[r²SCAN] K2IrF6 (P-3m1): mean Bader basin volume (K) = 18.3 Å³, mean Bader basin volume (Ir) = 12.0 Å³, mean Bader basin volume (F) = 13.9 Å³